First-principles data

| Compound | Space group | Case | lab value | Method | Remark | Result |
|---|---|---|---|---|---|---|
| BaAuIn3 | I4mm | +2% biaxial strain in the (110) plane, other dimensions held | - | DFT-HSE06 | without LO-TO splitting | top optical phonon 132 cm-1 |
| YPd6Al | P4/mmm | - | - | DFT-r2SCAN | - | volume 15.9 Å³/atom |
| GeSi4 | C2/m | - | Si0.8Ge0.2 (alloy, amorphous): optical gap 1.62 eV (film, hydrogenated (a-Si1-xGex:H), glow discharge) | evGW0@r²SCAN | - | computed band gap 1.02 eV |
| CsZnBiBr6 | P312 | - | - | DFT-PBEsol | - | bulk modulus 14 GPa |
| TiGeO4 | I-4m2 | -3.6% biaxial strain in the (110) plane, other dimensions held | - | DFT-r2SCAN | - | mean distance to the nearest neighbour 1.854 Å; shortest distance from Ti to its first shell of neighbours 1.876 Å; longest distance from Ti to its first shell of neighbours 1.979 Å |
| Cu3Ti-type Cu3Sn | - | +1.6% biaxial strain in the (001) plane | - | DFT-PBEsol | - | density of states within about 0.2 eV of the Fermi level 0.262 states/eV per atom; energy relative to the unstrained cell 3.278 meV/atom; mean in-plane stress, positive in tension 2.242 GPa |
| Cd2AlBiO6 | R3 | - | - | DFT-r2SCAN | - | lowest optical phonon at the zone centre (negative if imaginary) 110.3 cm⁻¹ |
| Sr2CaB2O6 | C2/m | - | - | DFT (LDA) | - | mean electronic relative permittivity 3.271; long-wavelength refractive index (mean over directions) 1.808 |
| Cd2Zn | C2/m | on the lattice of Au2Zn | - | DFT-PBEsol | - | computed band gap 0.00 eV |
| Ca2OBrI | C2/m | - | - | Hartree-Fock | - | computed band gap 11.39 eV |
| Li2Si | R-3m | - | - | optB88-vdW | - | volume 17.1 Å³/atom |
| sodalite-type Ca4Al6O13 | - | - | - | DFT-PBEsol | - | lowest optical phonon at the zone centre (negative if imaginary) 69.89 cm⁻¹ |
| InAl2NP2 | I-4m2 | - | - | TASK | - | mean electron mass 0.16 m_e |
| Zr2S | P63/mmc | -0.75% uniaxial strain along [0001] | - | GFN1-xTB (tight binding) | - | lowest optical phonon at the zone centre (negative if imaginary) 41.39 cm⁻¹ |
| W2Ti2Ge3Si5 | P4mm | - | - | DFT-r2SCAN | - | density 7.939 g/cm³; mean distance to the nearest neighbour 2.648 Å; lattice constant a 4.588 Å; lattice constant c 8.165 Å; mean distance from the Ti site to its 10 nearest neighbours 2.686 Å |
| Cd2Mg4S3Se3 | P3m1 | - | - | PET-MAD-S 1.6 (machine-learned potential) | - | bulk modulus 53 GPa |
| ordered Sn0.375Si0.125Ge0.5 | Cm | at 1.5 GPa | - | DFT-PBEsol | - | lowest optical phonon at the zone centre (negative if imaginary) 26.08 cm⁻¹ |
| AlSb | - | +2.25% shear strain between [110] and [001] | - | DFT (LDA) | - | lowest optical phonon at the zone centre (negative if imaginary) 314.0 cm⁻¹ |
| Sr4SbTe2Cl | I4/mmm | - | - | DFT-HSE06 | - | energy of formation -1.84 eV/atom |
| Li6OTe2 | P-3m1 | - | - | DFT-r2SCAN | - | static permittivity 17.3 |
| TiMnCoSn | F-43m | +3% biaxial strain in the (001) plane | - | HISS | without LO-TO splitting | top optical phonon 302 cm-1 |
| NbSi5C6 | P3m1 | - | - | mTASK | - | density of states within about 0.4 eV of the Fermi level 0.182 states/eV per atom |
| TiMoGe2Si2 | Amm2 | +1% uniaxial strain along [001] | - | DFT-r2SCAN | - | longest distance from Si to its first shell of neighbours 2.744 Å; mean transverse strain -0.225 % |
| LuSH | P63/mmc | - | - | DFT-HSE06 | - | computed smallest direct gap 2.808 eV |
| FeOsRhGe | F-43m | - | - | DFT-PBEsol | - | energy of formation -0.04 eV/atom |
| CdZn2Se3 | P3m1 | - | - | PET-OMAD-S (machine-learned potential) | without LO-TO splitting | top optical phonon 224 cm-1 |
| In3Ga2Al2P7 | R3m | - | - | DFT-HSE06 | - | computed smallest direct gap 1.785 eV |
| Ti5S4 | I4/m | - | - | PBEsol+DMFT | - | largest lasting moment of a d shell in the paramagnet 0.193 μB; largest instantaneous moment of a d shell 1.623 μB; mass enhancement of the quasiparticles 1.243 |
| Be3CdS2Se2 | R3m | - | - | LAK | - | mean electron mass 0.42 m_e |
| AgAlO2 | Pna21 | +1.5% uniaxial strain along [001] | - | DFT-PBEsol | doubtful | mean electronic relative permittivity 4.530; long-wavelength refractive index (mean over directions) 2.128 |
| Ca4RuIr3Ga2Si2 | Fmm2 | - | - | PET-MAD-S 1.6 (machine-learned potential) | - | bulk modulus 52 GPa |
| Cu3Ir | I4/mmm | - | - | PET-MAD-S 1.6 (machine-learned potential) | - | energy of formation 0.09 eV/atom |